First-principles data

Task: estimate the DFT (PBEsol) result for InGaAl2N4 (P3m1, trigonal) (-1% biaxial strain in the (11-20) plane).
Answer: mean atomic volume 11.7 Å³ per atom